Calculations on the ligand transfer F* + SiCl2(CH3)2 → Cl* + SiFCl(CH3)2, which hands Cl to a top Li atom (originally bonded to 5 F) on (100)-oriented LiF surface (1.18 nm² surface cell) with HSE06-D3(BJ)//r²SCAN+rVV10 (remark: not checked against measurements) yield a ΔE_ads before reaction (negative if bound) of -0.62 eV, a final-state energy before desorption, relative to the separated reactants of 0.11 eV and an overall reaction energy for the lowest-energy surface structure found, separated reactants to separated products of -0.28 eV.

Calculations on the etch step (*N)2SiF2 + HF(g) → (*N)SiF3 + *NH (HF breaking the Si-N back bond; once the site has reacted with 1 HF) on a-Si₃N₄ with 4.3 NH₂/nm² and 4.3 NH/nm² (reacting Si: initial d(Si-F) = 1.59, 1.61 Å, d(Si-N) = 1.73, 1.75 Å, 1.73 Å bond broken, 1.16 nm² supercell) with HSE06-D3(BJ)//r²SCAN+rVV10 with a ωB97M-V cluster correction (remark: not checked against measurements; a proton is already shared or passed in the adsorbed state; one patch of a glass that a learned potential made; one site of one small amorphous model; the surface is metastable, as it has a lower form) yield a ΔE_ads prior to reaction (< 0 when bound) of -0.56 eV.

Calculations on the ligand transfer F* + SiCl(CH3)3 → Cl* + SiF(CH3)3, which hands Cl to a top Si atom (originally bonded to 3 O and 1 F) on amorphous SiO₂ with 4.1 F/nm² (1.45 nm² surface cell) with r²SCAN+rVV10 (remark: not checked against measurements; one patch of a glass that a learned potential made; the surface is metastable, as it has a lower form) yield a ΔE_ads before reaction (negative if bound) of -0.41 eV, a reaction energy ΔE = E(separated products) − E(separated reactants) of 0.18 eV, a final-state energy before desorption, relative to the separated reactants of -0.04 eV and a reaction energy of the product desorption step of 0.22 eV.

Calculations on the reaction NH3(g) → NH2* + H* (dissociative adsorption; NH2 goes to the Ge atom and H to the Sn atom) at neighbouring atoms of two dimers in one row (bare Ge and bare Sn) on clean Ge(001)-(2×1) (2.56 nm² surface cell) with rev-vdW-DF2//r²SCAN+rVV10 (remark: not checked against measurements) yield an adsorption energy of the reactant before it reacts (negative values mean binding) of -0.99 eV and a reaction energy with the separated reactants as the zero of energy, to the product of -0.09 eV.

With rev-vdW-DF2//r²SCAN+rVV10, we obtain for the etch step Br2(g) → Br (held as an anion, near the surface but with no covalent bond to it) + Br (on the site's own Si and its neighbour Si), with the surface's Si-Si (the named bond) parted (the first reaction of Br2 near the Si-Si chain bond of (*Si)(*SiH)SiBr2; once the site has reacted with 1 HBr) on H-covered Si(110) with one adatom bound to each topmost Si (1.25 nm² surface cell) (remark: not checked against measurements) a ΔE_ads prior to reaction (< 0 when bound) of -0.44 eV and a product energy minus the sum of the isolated reactant energies of -0.19 eV.

Calculations on the etch step (*Ge)(*GeH)2Ge(OH) + HF(g) → (*GeH)2GeF(OH) + *GeH (HF breaking the Ge-Ge back bond) on H-covered Ge(110) with one adatom bound to each topmost Ge (1.36 nm² surface cell) with rev-vdW-DF2//r²SCAN+rVV10 (remark: not checked against measurements) yield a ΔE_ads prior to reaction (< 0 when bound) of -0.52 eV and a product energy minus the sum of the isolated reactant energies of -0.01 eV.

With RPBE//r²SCAN+rVV10, we obtain for the etch step CH3F(g) → CH3 (on 1 O) + F (on 1 Al), with the surface's O-Al and O-Al formed, and O-Al parted (CH3F breaking its C-F bond) on adsorbate-free amorphous Al₂O₃ (1.11 nm² surface cell) (remark: not checked against measurements; one patch of a glass that a learned potential made) a ΔE_ads prior to reaction (< 0 when bound) of -0.38 eV and a product energy minus the sum of the isolated reactant energies of -1.41 eV.

With HSE06-D3(BJ)//r²SCAN+rVV10, we obtain for the etch step (*Si)2(*SiCl)GeCl + HCl(g) → (*Si)(*SiCl)GeCl2 + *SiH (HCl breaking the Ge-Si back bond) on Cl-covered Si₀.₅Ge₀.₅(100) surface (2×1, 1 Cl on each dimer atom) (cleavage of the 2.41 Å bond of the Ge initially coordinated by Cl at 2.16 Å and Si at 2.40, 2.41 and 2.46 Å, cell area 1.22 nm²) (remark: not checked against measurements; one random arrangement of the alloy) a ΔE_ads prior to reaction (< 0 when bound) of -0.17 eV and a product energy minus the sum of the isolated reactant energies of 0.37 eV.

Calculations on the reaction TaCl5 → TaCl4* + Cl* (dissociative adsorption) on adsorbate-free Cu(111) (0.88 nm² surface cell) with RPBE//r²SCAN+rVV10 (remark: not checked against measurements) yield an adsorption energy of the reactant before it reacts (negative values mean binding) of 0.91 eV, a reaction energy with the separated reactants as the zero of energy, to the product of 0.81 eV and a reaction energy ΔE, separated reactants → product, at the most favorable site found of 0.64 eV.

Calculations on the reaction H2S(g) → SH* + H* (dissociative adsorption; SH goes to the In atom and H to the As atom) at two bonded surface atoms (bare In and bare As) on clean InAs(110) (1.57 nm² cell) with HSE06-D3(BJ)//r²SCAN+rVV10 (remark: not checked against measurements) yield an adsorption energy of the reactant before it reacts (negative values mean binding) of -0.88 eV and a reaction energy with the separated reactants as the zero of energy, to the product of -0.92 eV.

With HSE06-D3(BJ)//r²SCAN+rVV10, we obtain for the ligand transfer F* + AlCl(CH3)2 → CH3* + AlFCl(CH3), which hands CH3 to a top Al atom (originally bonded to 6 F; already with 1 CH3 in place of as many F) on α-AlF₃(011̄2) at its sixfold-coordinated site (1.92 nm² surface cell) (remark: not checked against measurements) a ΔE_ads before reaction (negative if bound) of -2.10 eV, a final-state energy before desorption, relative to the separated reactants of -0.44 eV and an overall reaction energy for the lowest-energy surface structure found, separated reactants to separated products of 1.07 eV.

With HSE06-D3(BJ)//r²SCAN+rVV10, we obtain for the reaction N2(g) → N2* (addition to dangling bonds; one N atom bonds to each site) at the two atoms of one dimer (bare Si and bare Si) on 3C-SiC(001) (2×1), H-covered apart from the site (1.52 nm² surface cell) (remark: not checked against measurements; one of the step's bonds has already formed) an adsorption energy of the reactant before it reacts (negative values mean binding) of -0.23 eV.